We ran r2SCAN+rVV10 on a Cl atom (in Cl3Si; bonded to Si) of reacted SiCl4 (split into Cl3Si (on Ru) and Cl (on Ru)) on Ru(0001) (clean surface) (adsorption density 0.99 nm⁻²) (remark: other products may be lower) and found that its bond distance R(Cl–Si) is 2.06 Å and its height relative to the topmost heavy atom of the surface before adsorption is 3.9 Å. We ran r2SCAN+rVV10 on a Cl atom (bonded to Si; one of 2 alike) of intact adsorbed SiH2Cl2 on Ir(111), with a quarter layer of O in fcc hollows (2×2) (coverage 0.98 per nm²) (remark: at best metastable, as a reacted form is lower) and found that its bond distance R(Cl–Si) is 2.02 Å and its height relative to the topmost heavy atom of the surface before adsorption is 2.3 Å. We ran r2SCAN+rVV10 on a Cl atom (in ClH2OSi; bonded to Si; accepting an H bond from O) of the adsorbed product of the step O-SiHCl2* + H2O → O-SiHCl(OH)* + HCl (earlier: SiHCl3 binds at O-H and loses Cl as HCl) on amorphous SiO2 with 4.1 OH per nm² (coverage 0.69 per nm²) (remark: one small patch, and a learned potential made the glass; the surface is metastable, as it has a lower form; the product may have lower forms) and found that its bond distance R(Cl–Si) is 2.07 Å, its H-to-acceptor distance in the hydrogen bond received from oxygen is 2.25 Å and its height relative to the topmost heavy atom of the surface before adsorption is 0.3 Å. When a Cl atom (in Cl2Si; bonded to Si; one of 2 alike) of reacted Si2Cl6 (split into 2 × Cl2Si (on Rh) and 2 × Cl (on Rh)) on Rh(111) (clean surface) (adsorption density 1.01 nm⁻²) is calculated with r2SCAN+rVV10 (remark: other products may be lower), the bond distance R(Cl–Si) is 2.05 Å and the height relative to the topmost heavy atom of the surface before adsorption is 3.7 Å. We ran r2SCAN+rVV10 on a Cl atom (in C2H6ClSi; bonded to Si, and to Ni of the surface) of reacted SiMe2Cl2 (split into C2H6ClSi (on Ni and Si) and Cl (on Si)) on NiSi(010) (clean surface, Pnma indexing, b = shortest axis) (adsorption density 0.89 nm⁻²) (remark: the thin slab distorts; the surface is metastable, as it has a lower form; other products may be lower) and found that its bond distance R(Cl–Si) is 2.17 Å, its Cl–Ni(surf) bond length is 2.42 Å and its height relative to the topmost heavy atom of the surface before adsorption is 2.5 Å. When a Cl atom (in C3H7Cl2Si; bonded to Si; one of 2 alike) of reacted Si(nPr)Cl3 (split into C3H7Cl2Si (on O) and Cl (on Hf)) on a-HfO2 (6.7 OH/nm²) (adsorption density 0.84 nm⁻²) is calculated with r2SCAN+rVV10 (remark: one small patch, and a learned potential made the glass; other products may be lower), the bond distance R(Cl–Si) is 2.10 Å and the height relative to the topmost heavy atom of the surface before adsorption is 1.9 Å. We ran r2SCAN+rVV10 on a Cl atom (bonded to Si of the surface; one of 2 alike) of reacted Cl2 (split into 2 × Cl (on Si)) on Si(100)-(2×1), with one H on each dimer atom (coverage 0.85 per nm²) (remark: other products may be lower) and found that its Cl–Si(surf) bond length is 2.08 Å and its height relative to the topmost heavy atom of the surface before adsorption is 1.5 Å. When a Cl atom (bonded to Si, and to Ga of the surface) of intact adsorbed SiHCl3 on bare amorphous InGaZnO4 (coverage 0.86 per nm²) is calculated with r2SCAN+rVV10 (remark: one small patch, and a learned potential made the glass; partly dissociated, with a bond stretched by over 18%; at best metastable, as a reacted form is lower), the bond distance R(Cl–Si) is 2.21 Å, the Cl–Ga(surf) bond length is 2.64 Å and the height relative to the topmost heavy atom of the surface before adsorption is -0.6 Å. We ran r2SCAN+rVV10 on a Cl atom (in Cl2Si; bonded to Si, and to Ru of the surface) of reacted SiCl4 (split into Cl2Si (on Ru) and 2 × Cl (on Al and Ru)) on RuAl(110) (clean surface) (adsorption density 1.00 nm⁻²) (remark: other products may be lower) and found that its bond distance R(Cl–Si) is 2.15 Å, its Cl–Ru(surf) bond length is 2.56 Å and its height relative to the topmost heavy atom of the surface before adsorption is 2.6 Å. We ran r2SCAN+rVV10 on a Cl atom (in Cl3Si; bonded to Si; one of 2 alike) of reacted SiCl4 (split into Cl3Si (on Al and O) and Cl (on Al)) on bare α-Al2O3(0001) (coverage 0.73 per nm²) (remark: other products may be lower) and found that its bond distance R(Cl–Si) is 1.99 Å and its height relative to the topmost heavy atom of the surface before adsorption is 2.7 Å. We ran r2SCAN+rVV10 on a Cl atom (in ClSi; bonded to Si; one of 2 alike) of reacted Si2Cl6 (split into 2 × ClSi (on Mo) and 4 × Cl (on Mo)) on Mo(110) (clean surface) (adsorption density 0.89 nm⁻²) (remark: other products may be lower) and found that its bond distance R(Cl–Si) is 2.05 Å and its height relative to the topmost heavy atom of the surface before adsorption is 3.9 Å. When a Cl atom (bonded to Si and Co of the surface) of reacted SiMeCl3 (split into CH3Cl2Si (on Co and Si) and Cl (on Co and Si)) on bare CoSi2(111) slab whose topmost trilayer is Si–Co–Si (adsorption density 0.91 nm⁻²) is calculated with r2SCAN+rVV10 (remark: other products may be lower), the Cl–Si(surf) bond length is 2.17 Å, the Cl–Co(surf) bond length is 2.41 Å and the height relative to the topmost heavy atom of the surface before adsorption is 1.7 Å.